electron-impact cracking of SnFI3 gas to SnFI2⁺ + I + 2e⁻ / ωB97M-V//ωB97X-D3(BJ) (remark: not checked against measurements) / thermodynamic threshold (T = 0 K) 10.46 eV
gas-phase ion-pair formation e⁻ + AlMe2(SiCl3) → AlMe(SiCl3)⁺ + CH3⁻ + e⁻ / CCSD(T)//ωB97X-D3(BJ) (remark: not checked against measurements) / thermodynamic threshold (T = 0 K) 10.09 eV
electron-impact cracking of GeF(OH)3 gas to Ge(OH)3⁺ + F + 2e⁻ / B2GP-PLYP-D3(BJ)//ωB97X-D3(BJ) (remark: not checked against measurements) / thermodynamic threshold (T = 0 K) 13.12 eV
gas-phase dissociative ionization e⁻ + SiMe(NHMe) → SiMe⁺ + NHMe + 2 e⁻ / CCSD(T)//ωB97X-D3(BJ) (remark: not checked against measurements) / thermodynamic threshold (T = 0 K) 11.33 eV
the gas-phase dissociative electron attachment e⁻ + phenol → C6H5O⁻ (SMILES Oc1[c]cccc1) + H / ωB97M-V//ωB97X-D3(BJ) (remark: not checked against measurements) / thermodynamic threshold (T = 0 K) 3.11 eV
dissociative electron capture by AlCl(NiPr2) in the gas phase giving AlCl + NiPr2⁻ / ωB97M-V//ωB97X-D3(BJ) (remark: not checked against measurements) / thermodynamic threshold (T = 0 K) 0.91 eV
the gas-phase ion-pair formation e⁻ + FeH(CO)2 → Fe(CO)2⁺ + H⁻ + e⁻ / B2GP-PLYP-D3(BJ)//ωB97X-D3(BJ) (remark: not checked against measurements; a ground state's spin is unsure; spin-contaminated) / thermodynamic threshold (T = 0 K) 7.92 eV
process SbO2F(g) + e⁻ → SbO2(g) + F⁺(g) + 2e⁻ / r2SCAN-D4//ωB97X-D3(BJ) (remark: not checked against measurements) / thermodynamic threshold (T = 0 K) 21.19 eV
gas-phase dissociative electron attachment e⁻ + WF6(NHMe2) → WF5(NHMe2)⁻ + F / r2SCAN-D4//ωB97X-D3(BJ) (remark: not checked against measurements) / thermodynamic threshold (T = 0 K) 3.00 eV
gas-phase dissociative electron attachment e⁻ + MoCp(CO) → MoCp⁻ + CO / CCSD(T)//ωB97X-D3(BJ) (remark: not checked against measurements; some of this molecule's thresholds have a large triples correction; a ground state's spin is unsure) / thermodynamic threshold (T = 0 K) 1.16 eV
ionizing electron–B2(OH)4 collision producing HOBB(OH)2 + OH⁺ + 2e in the gas phase, parent molecule: tetrahydroxydiboron / CCSD(T)//ωB97X-D3(BJ) (remark: not checked against measurements) / thermodynamic threshold (T = 0 K) 19.25 eV
loss of Cl⁻ from OsCl4 on gas-phase electron attachment to leave neutral OsCl3 / ωB97M-V//ωB97X-D3(BJ) (remark: not checked against measurements; a ground state's spin is unsure) / thermodynamic threshold (T = 0 K) -0.90 eV
the gas-phase dissociative electron attachment e⁻ + CHF=CF → CHFC⁻ + F, parent molecule: 1,2-difluorovinyl radical / ωB97M-V//ωB97X-D3(BJ) (remark: not checked against measurements) / thermodynamic threshold (T = 0 K) 2.58 eV
dissociative electron capture by Si(NH2)4 in the gas phase giving Si(NH2)3 + NH2⁻ / B2GP-PLYP-D3(BJ)//ωB97X-D3(BJ) (remark: not checked against measurements) / thermodynamic threshold (T = 0 K) 4.15 eV
the gas-phase dissociative ionization e⁻ + SeH(OtBu) → SeH + OtBu⁺ (rearranged) + 2 e⁻ / PBE0-D3(BJ)//ωB97X-D3(BJ) (remark: not checked against measurements) / thermodynamic threshold (T = 0 K) 8.02 eV
the gas-phase ion-pair formation e⁻ + SiF → Si⁺ + F⁻ + e⁻ / B2GP-PLYP-D3(BJ)//ωB97X-D3(BJ) (remark: not checked against measurements) / thermodynamic threshold (T = 0 K) 10.68 eV
the gas-phase ion-pair formation e⁻ + GaMeBr → GaMe⁺ + Br⁻ + e⁻ / B2GP-PLYP-D3(BJ)//ωB97X-D3(BJ) (remark: not checked against measurements) / thermodynamic threshold (T = 0 K) 6.92 eV
loss of F⁻ from WF3Cl3 on gas-phase electron attachment to leave neutral WF2Cl3 / CCSD(T)//ωB97X-D3(BJ) (remark: not checked against measurements; some of this molecule's thresholds have a large triples correction) / thermodynamic threshold (T = 0 K) 0.71 eV
gas-phase ion-pair formation e⁻ + TaF5(OMe2) → TaF5⁻ + Me2O⁺ + e⁻ / ωB97M-V//ωB97X-D3(BJ) (remark: not checked against measurements) / thermodynamic threshold (T = 0 K) 9.68 eV
dissociative (e,2e) ionization of gas-phase B(OH2) to B⁺ and neutral H2O / PBE0-D3(BJ)//ωB97X-D3(BJ) (remark: not checked against measurements; the neutral has a lower form) / thermodynamic threshold (T = 0 K) 9.00 eV
P–S bond cleavage on electron attachment to gas-phase PS giving S⁻ and neutral P / B2GP-PLYP-D3(BJ)//ωB97X-D3(BJ) (remark: not checked against measurements) / thermodynamic threshold (T = 0 K) 2.38 eV
the gas-phase dissociative ionization e⁻ + TaCl5(PH3) → TaCl4(PH3)⁺ + Cl + 2 e⁻ / PBE0-D3(BJ)//ωB97X-D3(BJ) (remark: not checked against measurements) / thermodynamic threshold (T = 0 K) 10.43 eV
electron-impact ion-pair formation from gas-phase CoCl(NH2) yielding CoCl⁺ and NH2⁻ / PBE0-D3(BJ)//ωB97X-D3(BJ) (remark: not checked against measurements) / thermodynamic threshold (T = 0 K) 11.43 eV
electron-impact ion-pair dissociation of gas-phase [ZnF2]2 into ZnF2⁺ and ZnF2⁻ / ωB97M-V//ωB97X-D3(BJ) (remark: not checked against measurements) / thermodynamic threshold (T = 0 K) 14.05 eV
gas-phase dissociative electron attachment e⁻ + Se(iPr) → Se + iPr⁻ / r2SCAN-D4//ωB97X-D3(BJ) (remark: not checked against measurements) / thermodynamic threshold (T = 0 K) 2.86 eV
gas-phase dissociative electron attachment e⁻ + Si(nBu)F3 → Si(nBu)F2⁻ + F / ωB97M-V//ωB97X-D3(BJ) (remark: not checked against measurements) / thermodynamic threshold (T = 0 K) 5.33 eV
gas-phase dissociative ionization e⁻ + CuCp(N2) → CuCp + N2⁺ + 2 e⁻ / ωB97M-V//ωB97X-D3(BJ) (remark: not checked against measurements) / thermodynamic threshold (T = 0 K) 16.88 eV
the gas-phase ion-pair formation e⁻ + ReO2 → ReO⁺ + O⁻ + e⁻ / CCSD(T)//ωB97X-D3(BJ) (remark: not checked against measurements; a ground state's spin is unsure) / thermodynamic threshold (T = 0 K) 13.80 eV
e + CF3CF2CHF2 → CF3 + CHF2CF2+ + 2e (dissociative ionization, gas phase), parent molecule: 1,1,1,2,2,3,3-heptafluoropropane / ωB97M-V//ωB97X-D3(BJ) / thermodynamic threshold (T = 0 K) 12.84 eV
the gas-phase dissociative electron attachment e⁻ + SiMeF3 → SiMeF2 + F⁻ / B2GP-PLYP-D3(BJ)//ωB97X-D3(BJ) (remark: not checked against measurements) / thermodynamic threshold (T = 0 K) 3.64 eV
dissociative electron capture by GaF2(NH2) in the gas phase giving GaF2 + NH2⁻ / B2GP-PLYP-D3(BJ)//ωB97X-D3(BJ) (remark: not checked against measurements) / thermodynamic threshold (T = 0 K) 3.07 eV
gas-phase dissociative ionization e⁻ + SiMe → Si + CH3⁺ + 2 e⁻ / B2GP-PLYP-D3(BJ)//ωB97X-D3(BJ) (remark: not checked against measurements) / thermodynamic threshold (T = 0 K) 12.67 eV